First-principles data

Within RPBE//PBE0-D3(BJ), the gas-phase reaction Ti2F8 → 2 TiF4 (remark: not checked against measurements) is found to have a dissociation enthalpy at 298 K of -22.9 kJ/mol.
A Cl atom (bonded to W; one of 3 alike) of intact adsorbed WCl6 on bare RuAl(110) (coverage 1.00 per nm²) was studied in RPBE ΔSCF on r²SCAN+rVV10 geometries (remark: its lab check passed, but had no case like this; at best metastable, as a reacted form is lower; a charge-transfer final state, so the main line may lie higher), where its core-level Cl 2p3/2 binding energy (from the Fermi level, calibrated to one measured line) equals 198.04 eV.